Task: estimate the RPBE on r2SCAN geometries result for Zr on W's site in amorphous W50Si20N30 (mean over sites) (remark: not checked against measurements; a learned potential made the glass; some hops end in hardly any well; sites were chosen for an easy hop of the host's atom).
Answer: hopping barrier to a neighbouring vacant W site 0.71 eV